[r2SCAN+D3(BJ)] tetragonal Al6 As3 P1 Sb2 in No. 115: calculated smallest direct gap = 1.214 eV
[DFT-r2SCAN] rhombohedral Cd4 Hg1 Se2 Te3 in No. 160, on the lattice of HgZn4Se2Te3: calculated smallest direct gap = 0.609 eV
[HSE12] tetragonal Cu2 Se4 Zn1 Zr1 in No. 121: calculated smallest direct gap = 2.152 eV
[DFT-HSE06] rhombohedral Ag1 Ba2 P1 in No. 160: calculated smallest direct gap = 1.472 eV